## In6P5As (#8), -2% [001] uniaxial strain
PBEsol results
electron effective mass: 0.04 m_e

## Ba4Ti3O10 (barium titanium oxide) (#64), +2.4% [010] uniaxial strain
PBEsol results
electron effective mass: 0.65 m_e

## LiPF6 (R-3), +3% biaxial strain in the (0001) plane, other dimensions held
PBE+D4 results
electron effective mass: 0.86 m_e

## ordered AlP0.875As0.125 (#8), +2% (010) biaxial strain, out-of-plane dimension fixed
PBEsol results
remark: doubtful
electron effective mass: 0.20 m_e

## YGaO3 (P63/mmc)
LDA results
electron effective mass: 0.35 m_e

## Sr2HfTiO6 (strontium hafnium titanium oxide) (#123), under biaxial strain of -1% in the (100) plane
PBEsol results
electron effective mass: 0.59 m_e

## AlCl3 (aluminum chloride) (#12)
PBE+D3 results
electron effective mass: 1.29 m_e

## ordered Sn0.1Si0.9 (#119)
LAK results
electron effective mass: 0.30 m_e

## InGe2NbO6 (#123)
PBEsol results
electron effective mass: 0.26 m_e

## Ca2CdZnO4 (calcium cadmium zinc oxide) (#25)
PBEsol results
electron effective mass: 0.29 m_e

## ordered Ga0.4Al0.6Sb (#44), -2.25% (100) biaxial strain, out-of-plane dimension fixed
PBEsol results
remark: doubtful
electron effective mass: 0.16 m_e

## Sr2HfGeO6 (Fm-3m)
PBEsol results
electron effective mass: 0.37 m_e

## YInAl2N4 (yttrium indium aluminum nitride) (#10)
PBE results
remark: doubtful
electron effective mass: 0.31 m_e

## Al2Ga2SiO8 (#12)
PBE results
electron effective mass: 0.37 m_e

## InGa3Al2P2As4 (#1), -1% [100] uniaxial strain
PBEsol results
electron effective mass: 0.08 m_e

## Pb2ZrSnO6 (P4mm)
r2SCAN results
electron effective mass: 0.35 m_e